{"formula": "amorphous SiO2 with 4.1 OH/nm²", "case": "band of the rock of CH3 bonded to C (mixed with the twist of CH2 bonded to C and Si; wag of CH2 bonded to C and Si; the higher in wavenumber of 2 such; one mode per cell) at the reacting site before the step O-H* + O-Si(nPr)Cl2* → (O)2Si(nPr)Cl* + HCl (earlier: Si(nPr)Cl3 binds at O-H and loses Cl as HCl), cell area 1.5 nm²", "xc": "DFT (PBEsol)", "remark": "not checked against measurements; one small patch, and a learned potential made the glass; rough, from few k-points", "IR intensity per cell summed over both in-plane directions [km/mol]": 3.7}
{"formula": "aminated monoclinic HfO2(001), with 3.8 bridging NH2 and 3.8 bridging OH per nm²", "case": "band of the O-H stretch of hydrogen-bonded OH bonded to two Hf (the lower in wavenumber of 2 such; one mode per cell) at the reacting site after the step N-H* + MoO2Cl2 → N-MoO2Cl* + HCl, 1.1 nm² cell", "xc": "r2SCAN+rVV10", "remark": "not checked against measurements; the product may have lower forms", "integrated IR absorption intensity per cell, polarised along the surface normal [km/mol]": 1.6}
{"formula": "otherwise hydrogen-terminated Si(110) surface", "case": "band of the Si-H stretch of SiH bonded to three Si (mixed with the As-H stretch of AsH2 bonded to Ge; 2 modes per cell) at the reacting site after the step AsH3(g) → AsH2* + H* (at two bonded surface atoms (bare Ge and bare Ge)), cell area 1.3 nm²", "xc": "rev-vdW-DF2", "remark": "not checked against measurements; the product may have lower forms", "integrated IR absorption intensity per cell, polarised along the surface normal [km/mol]": 17}
{"formula": "β-Si3N4(0001) with 6.0 NH2/nm² and 6.0 NH/nm²", "case": "band of the Si-N stretch of NH2 bonded to Si (one mode per cell) at the reacting site after the step N-Hf(NH2)(NMe2)2* + NH3 → N-Hf(NH2)2(NMe2)* + HNMe2 (earlier: Hf(NMe2)4 binds at N-H and loses NMe2 as HNMe2, then NH3 replaces the grafted group's NMe2 with NH2, releasing HNMe2), cell area 1.5 nm²", "xc": "DFT (PBEsol)", "remark": "not checked against measurements; another conformer than in r2SCAN+rVV10; the product may have lower forms; rough, from few k-points", "IR intensity per cell summed over both in-plane directions [km/mol]": 140}
{"formula": "bare Mo(110)", "case": "band of the symmetric Mo-F stretch of F bonded to three Mo (one mode per cell) at the reacting site before the step F* + SiMe3* → SiMe3F (earlier: SiMe3F dissociates at its bond to F), 1.1 nm² cell", "xc": "r2SCAN+rVV10", "remark": "not checked against measurements", "integrated IR absorption intensity per cell, polarised along the surface normal [km/mol]": 1.7}
{"formula": "anatase TiO2(001) bearing 4.7 terminal OH per nm²", "case": "band of the Ti-O stretch of OH bonded to Ti (mixed with the bend of OH bonded to Ti; torsion of OH bonded to Ti; the higher in wavenumber of 2 such; 4 modes per cell), cell area 1.3 nm²", "xc": "DFT (PBEsol)", "remark": "not checked against measurements; the real surface's full reconstruction is left out", "integrated IR absorption intensity per cell, polarised along the surface normal [km/mol]": 130}
{"formula": "amorphous InGaZnO4 with 6.9 OH/nm²", "case": "band of the wag of CH2 bonded to C and O (mixed with the umbrella of CH3 bonded to C; 3 modes per cell) at the reacting site after the step O-H* + Si(OEt)4 → O-Si(OEt)3* + EtOH, cell area 1.2 nm²", "xc": "DFT (PBEsol)", "remark": "not checked against measurements; one small patch, and a learned potential made the glass; the product may have lower forms", "integrated IR absorption intensity per cell, polarised along the surface normal [km/mol]": 3.1}
{"formula": "bare Ru(0001) surface", "case": "band of the Ru-O stretch of O bonded to Mo and Ru (mixed with the Mo-Cl stretch of Cl bonded to Mo; one mode per cell) at the reacting site after the step MoO2Cl2 → MoOCl2* + O*, cell area 1.0 nm²", "xc": "rev-vdW-DF2", "remark": "not checked against measurements; the product may have lower forms", "integrated IR absorption intensity per cell, polarised along the surface normal [km/mol]": 0.1}
{"formula": "H-saturated Si0.5Ge0.5(100)-(2×1) with one H per dimerized surface atom", "case": "band of the bend of GeH bonded to three Si (2 modes per cell) at the reacting site before the step Si-H* + Hf(NEtMe)4 → Si-Hf(NEtMe)3* + HNEtMe, cell area 1.2 nm²", "xc": "r2SCAN+rVV10", "remark": "not checked against measurements; one random arrangement of the alloy", "integrated IR absorption intensity per cell, polarised along the surface normal [km/mol]": 0.4}
{"formula": "Ge(100)-(2×1), with one OH and one H on each dimer, and every OH on the same side of the row", "case": "band of the antisymmetric C-H stretch of CH3 bonded to N (the 3rd highest in wavenumber of 3 such; 4 modes per cell) at the reacting site after the step O-H* + Hf(NEtMe)4 → O-Hf(NEtMe)3* + HNEtMe, 1.3 nm² cell", "xc": "DFT (PBEsol)", "remark": "not checked against measurements; the product may have lower forms", "integrated IR absorption intensity per cell, polarised along the surface normal [km/mol]": 9.4}